DFT results

Crystal; Symmetry; Functional; Remark; Volume [Å³ per atom]
Y2CuGa; Fm-3m; r²SCAN; -; 22
monoclinic C2BiO3; #12; LDA; doubtful: it relaxed to a cell whose proportions differ from the given one's by over 8%; 13